DFT results

Q: What does ωB97M-V//ωB97X-D3(BJ) give for gaseous PbMe2 (name: dimethyllead)?
A: The Pb 6p character of the orbital vacated on vertical ionization is 40 %, the C 2p character of the orbital vacated on vertical ionization is 34 %, the Pb 6s character of the orbital vacated on vertical ionization is 16 %, the H 1s character of the orbital vacated on vertical ionization is 5 % and the r_rms of the orbital vacated on vertical ionisation is 2.0 Å.